formula, system, method, remark, result
"reconstructed bare m-HfO2 (001), with O swapped for 2 F at 11.4 nm⁻²", "recoil ejection of HfF4 from the surface, outward normal kick, whole HfF4 moiety with shared ligands, anchored by 2 Hf-O, 1 Hf-F and 4 F-Hf bonds, Hf 1.22 Å below the highest atom, 1.06 nm² cell, 0 K", RPBE on r2SCAN geometries, not checked against measurements, "unrelaxed binding energy of HfF4 (cost of removal as a neutral unit, all atoms fixed) 9.93 eV"
"Si(111), with one H on each top Si atom", "recoil ejection of SiH from the surface, kick 50° from the outward normal at a random open azimuth to the group SiH as a whole, which has 3 Si-Si bonds to the surface and whose Si lies 1.50 Å below the highest atom, 1.15 nm² cell at 0 K", r2SCAN, this method missed its lab check on differences between elements' cohesive energies, "unrelaxed binding energy of SiH (cost of removal as a neutral unit, all atoms fixed) 6.95 eV"